Within GGA-PBEsol, BiNa2SeTe3Y [Pm] (-2% equibiaxial strain in (010)) (remark: without LO-TO splitting) is found to have a highest phonon wavenumber at q = 0 (without LO–TO splitting) of 183 cm-1.